DFT results

With PBE0, we obtain for W on Zr's site in monoclinic ZrO2 (space group P21/c) a (+1/+2) CTL above the VBM of 3.30 eV, a (0/+1) CTL above the VBM of 3.88 eV and a (−1/0) CTL above the VBM of 5.19 eV.